Simulation summary

With r2SCAN+U and HSE06, we obtain for eldfellite-type NaV(SO4)2 a high-frequency relative permittivity of 2.70, a vibrational part of the static dielectric constant of 4.73, a refractive index n of 1.64, a birefringence magnitude of 0.112, a below-bandgap Fresnel reflectance of 0.059 and an electronic part of the polarisability (α_el) of 12.8 Å³ per formula unit.